Simulation summary

MgTiCu4 (space group P4/mmm, no. 123), Ti_Mg⁰, supercell of 24 atoms
functional: BLYP
remark: doubtful
net spin moment of the cell: 1.845 μB

NaCl-type neptunium nitride, Ti_Np, site fraction 1/16
functional: HSE03
net spin moment of the cell: 50.42 μB
largest spin moment on one atom: 2.877 μB

Li2PtH6 (space group Fm-3m), Fe substituting for Pt, 1 in 8
functional: AM05
net spin moment of the cell: 2 μB
largest spin moment on one atom: 1.929 μB

cheremnykhite (Pb3Zn3V2TeO14), Al_Pb, site fraction 1/6
functional: PBEsol
net spin moment of the cell: 1 μB
largest spin moment on one atom: 0.144 μB

Cu3VS3Se (space group R3m), Br substituting for S, 1 in 12
functional: PBEsol
net spin moment of the cell: 1 μB
largest spin moment on one atom: 0.776 μB

Na2LiIrCl6 (space group R3), neutral H interstitial, 40-atom cell
functional: optB88-vdW
net spin moment of the cell: 1 μB
largest spin moment on one atom: 0.537 μB

Y3NO3 (space group R-3m, no. 166), C_N, site fraction 1/4
functional: r2SCAN
net spin moment of the cell: 0.999 μB
largest spin moment on one atom: 0.353 μB

VSe (space group Cmcm), Sn substituting for V, 1 in 16
functional: r2SCAN
net spin moment of the cell: 3 μB
largest spin moment on one atom: 2.575 μB

cubic BaZrO3 (space group Pm-3m), Rh substituting for Zr, 1 in 7
functional: LDA
net spin moment of the cell: 1 μB
largest spin moment on one atom: 0.561 μB

Rb6Ag3Cr3Se2Cl16 (space group P1, no. 1), dopants far apart
functional: r2SCAN
remark: doubtful
net spin moment of the cell: 7 μB
largest spin moment on one atom: 2.860 μB
interaction energy of the pair (negative for attraction): -0.096 eV

Ra2LaOsO6 (space group Fm-3m), neutral Ra vacancy, 30-atom cell
functional: r2SCAN+D3(BJ)
remark: not the ground state
net spin moment of the cell: 7 μB
largest spin moment on one atom: 1.407 μB

FeAlF6 (space group P-31c, no. 163), V_Al⁰, supercell of 48 atoms
functional: r2SCAN
net spin moment of the cell: 27 μB
largest spin moment on one atom: 3.670 μB

TeO2 (space group P212121), Ni substituting for Te, 12.5% Ni
functional: PBEsol
net spin moment of the cell: 2 μB
largest spin moment on one atom: 1.501 μB

L12 CrPt3 (space group Pm-3m), Hf substituting for Pt, 1 in 24
functional: r2SCAN
remark: doubtful
net spin moment of the cell: 25.49 μB

Mo3S2Se4, As substituting for S (site 2 of 2) in a sheet, 16.7% As
functional: r2SCAN+rVV10
net spin moment of the cell: 0.998 μB
largest spin moment on one atom: 0.159 μB

La2PoH4 (space group R-3m, no. 166), V_H⁰ (10-fold site), supercell of 49 atoms
functional: r2SCAN+rVV10
net spin moment of the cell: 1 μB
largest spin moment on one atom: 0.057 μB

L21 MnCu2In, Re_Mn, site fraction 1/8
functional: r2SCAN+rVV10
remark: doubtful
net spin moment of the cell: 29.04 μB

Cd3HgZn2Te6 (space group P3m1), neutral Hg-on-Te antisite (site 4 of 6), 36-atom cell
functional: PBEsol
remark: doubtful
net spin moment of the cell: 0.215 μB
largest spin moment on one atom: 0.027 μB

SrZnCl4 (space group C2/c), In substituting for Zn, 1 in 4
functional: WC
net spin moment of the cell: 1 μB
largest spin moment on one atom: 0.265 μB

Zr2Br5Cl (space group Amm2, no. 38), Ti_Zr, site fraction 1/8
functional: B3PW91
net spin moment of the cell: 2 μB
largest spin moment on one atom: 1.362 μB

InGaZnO4 (IGZO) (space group R3m, no. 160), Re_Zn, site fraction 1/4
functional: HSE06
remark: doubtful
net spin moment of the cell: 0.250 μB
largest spin moment on one atom: 0.019 μB

NaFeO2 (space group Pc), Cl substituting for O (site 2 of 2), 1 in 16
functional: PBEsol
remark: doubtful
net spin moment of the cell: 0.081 μB
largest spin moment on one atom: 3.291 μB

MgCdZn6S8 (space group P-42m), Bi substituting for Zn (site 1 of 3), 1 in 12
functional: r2SCAN
net spin moment of the cell: 1 μB
largest spin moment on one atom: 0.289 μB

PdSe2O5 (space group C2/c, no. 15), Ag_Pd, site fraction 1/4
functional: r2SCAN
net spin moment of the cell: 1 μB
largest spin moment on one atom: 0.452 μB

Ca4Ir (space group Pm-3m, no. 221), Fe_Ir, site fraction 1/8
functional: vdW-DF2
remark: doubtful
net spin moment of the cell: 2.67 μB

Fe3Al2Si3 (space group P-1, no. 2), Nb_Al (15-fold site), site fraction 1/8
functional: r2SCAN
net spin moment of the cell: 2 μB
largest spin moment on one atom: 0.917 μB

GeO2 (germanium dioxide) (space group I-4, no. 82), N_O (site 2 of 2), site fraction 1/24
functional: HLE16
net spin moment of the cell: 0.996 μB
largest spin moment on one atom: 0.754 μB

MnBiSe2I (space group C2/m), Si substituting for Bi, 25% Si
functional: r2SCAN+rVV10
remark: not the ground state
net spin moment of the cell: 19 μB
largest spin moment on one atom: 4.587 μB

delafossite YCuO2 (space group R-3m, no. 166), As_O, site fraction 1/14
functional: r2SCAN
net spin moment of the cell: 1 μB
largest spin moment on one atom: 0.217 μB

Sr2Ni4Ga3Sn (space group C222, no. 21), Fe_Ni (site 2 of 3), site fraction 1/12
functional: HSE06
remark: doubtful
net spin moment of the cell: 5.882 μB

Ge2STe (space group Pmc21, no. 26), Al_Ge (next to 1 S), site fraction 1/16
functional: rVV10
remark: doubtful
net spin moment of the cell: 0.091 μB
largest spin moment on one atom: 0.012 μB

orthorhombic potassium dihydrogen phosphate, Si_P, site fraction 1/4
functional: LDA
net spin moment of the cell: 1 μB
largest spin moment on one atom: 0.268 μB